Computed values

Task: estimate the LAK on r²SCAN geometries result for interstitial H (charge 0; as H on metal; nearest metals Zn at 1.8 Å, Ga at 2.5 Å, Ga at 2.6 Å, Ga at 2.8 Å and Zn at 2.9 Å) in amorphous InGaZnO4 (remark: not checked against measurements; a learned potential made the glass; the structure isn't a minimum in HSE06; this form is never the stable one in HSE06).
Answer: standard deviation of the complete electron paramagnetic resonance line shape from hyperfine coupling to indium, gallium and hydrogen nuclei 19.5 mT, overall ESR hyperfine broadening from In, Ga and H nuclei (standard deviation σ, single dominant nucleus excluded) 3.8 mT and spin PR (fraction of the ~170-atom supercell) 0.030